Computed values

1. bare Cu(111), Ge atom (bonded to 2 Cl, and to 3 Cu of the surface) of intact adsorbed GeCl2, coverage 1.14 per nm²: r2SCAN ΔSCF on r2SCAN+rVV10 geometries (remark: not checked against measurements; a 3p hole stands in for the 3d one; at best metastable, as a reacted form is lower) work-function-corrected Ge 3d5/2 binding energy shift vs. Ge with 2 bonded Cl neighbours in GeCl2 vapour (Φ of the adsorbate-free surface added) -3.93 eV, initial-state Ge 3d5/2 binding energy shift (vs. Ge bound to 2 Cl in gaseous GeCl2, work function of the adsorbate-free surface added) -0.38 eV, final-state (FS) term of the Ge 3d5/2 CLS (ref. Ge bound to 2 Cl in GeCl2 gas, adsorbate-free surface WF added) -3.55 eV